Crystal  Case  Method  Remark  Result
isolated slab with 5 metal-atom layers built from bulk Fm-3m ZrO2 in the (111) orientation  at +1.5% biaxial strain, bare, held to its symmetry  r2SCAN+rVV10  not checked against measurements; keeps its phase only while its symmetry is held  layer-resolved ECoN averaged over both slab faces, cation layer 1 from the surface 6.9; layer-resolved ECoN averaged over both slab faces, cation layer 2 from the surface 7.9; layer-resolved ECoN averaged over both slab faces, cation layer 3 from the surface 8.0
free-standing HfO2 slab (parent phase: tetragonal P42/nmc, orientation: (100), cation layers: 8)  Miller indices refer to a 3.6 × 3.6 × 5.2 Å cell, 2×1 supercell, clean surfaces  r2SCAN+rVV10  not checked against measurements; the film left that phase as it relaxed, and what it became depends on the search  layer-resolved ECoN averaged over both slab faces, cation layer 1 from the surface 5.6; layer-resolved ECoN averaged over both slab faces, cation layer 2 from the surface 6.6; layer-resolved ECoN averaged over both slab faces, cation layer 3 from the surface 6.3; layer-resolved ECoN averaged over both slab faces, cation layer 4 from the surface 6.4